Within HSE06//r2SCAN+rVV10, the reaction HF(g) → F(surface) + 1/2 H2(g) on initially clean Ge(100)-p(2×2) with buckled dimers after adsorption of 7.8 F atoms per nm² (1.28 nm² supercell) (remark: r2SCAN+rVV10 missed its lab check on metals; a rebuilt layer, which a real surface needn't reach) is found to have a ΔE$_r$ averaged over coverage from 0 to this value of -0.64 eV.
Within (RPA+rSE)@PBEsol//r2SCAN+rVV10, the reaction HF(g) → HF(surface, split or whole) on rearranged F-containing amorphous SiO$_2$ after adsorption of 1.4 HF/nm² (1.45 nm² supercell) (remark: not checked against measurements; a rebuilt layer, which a real surface needn't reach; one patch of a glass that a learned potential made) is found to have a ΔE$_r$ averaged over coverage from 0 to this value of -0.88 eV.
Within RPBE//r2SCAN+rVV10, the reaction O(surface) + 2 HBr(g) → 2 Br(surface) + H2O(g) on rearranged bare (010) surface of β-Ga$_2$O$_3$ after bromine replaces 0.7 oxygen atoms per square nanometer in a ratio of 2 Br to one O (1.37 nm² supercell) (remark: not checked against measurements; a rebuilt layer, which a real surface needn't reach) is found to have a ΔE$_r$ averaged over coverage from 0 to this value of -2.39 eV.
The reaction HCl(g) → HCl(surface, split or whole) on H-passivated Si(110) slab, one H per top Si atom, with 1.6 HCl per square nanometre adsorbed on it (1.25 nm² supercell) was studied in rev-vdW-DF2//r2SCAN+rVV10 (remark: r2SCAN+rVV10 missed its lab check on metals; a rebuilt layer, which a real surface needn't reach), where its ΔE$_r$ averaged over coverage from 0 to this value equals -0.62 eV and its average reaction energy from 0.8 per nm² to this coverage equals -0.80 eV.
The reaction HBr(g) → HBr(surface, split or whole) on HBr-adsorbed bixbyite In$_2$O$_3$(111) (6.8 HBr/nm², initially bare) (1.78 nm² supercell) was studied in HSE06//r2SCAN+rVV10 (remark: not checked against measurements; a rebuilt layer, which a real surface needn't reach), where its ΔE$_r$ averaged over coverage from 0 to this value equals -1.61 eV and its average reaction energy from 5.1 per nm² to this coverage equals -1.25 eV.
Within rev-vdW-DF2//r2SCAN+rVV10, the reaction 1/2 Cl2(g) → Cl(surface) on GaAs(110) slab, initially bare, with Cl surface coverage of 4.4 atoms per square nanometre (1.35 nm² supercell) (remark: r2SCAN+rVV10 missed its lab check on metals; a rebuilt layer, which a real surface needn't reach) is found to have a ΔE$_r$ averaged over coverage from 0 to this value of -1.75 eV and an average reaction energy from 3.0 per nm² to this coverage of -1.80 eV.
Within r2SCAN+rVV10, the reaction OH(surface) + HF(g) → F(surface) + H2O(g) on hydroxylated m-HfO$_2$(001) [7.6 bridging OH nm⁻², 3.8 OH nm⁻² → F] (1.05 nm² supercell) (remark: not checked against measurements) is found to have a ΔE$_r$ averaged over coverage from 0 to this value of -0.45 eV and an average reaction energy from 1.9 per nm² to this coverage of -0.44 eV.
The reaction OH(surface) + 1/2 Cl2(g) → Cl(surface) + 1/2 O2(g) + 1/2 H2(g) on hydroxylated α-Al$_2$O$_3$(0001) with 15.3 bridge-bonded OH per nm², in which 10.2 OH per nm² have been substituted by Cl (1.37 nm² supercell) was studied in HSE06//r2SCAN+rVV10 (remark: not checked against measurements; a rebuilt layer, which a real surface needn't reach), where its ΔE$_r$ averaged over coverage from 0 to this value equals 1.93 eV.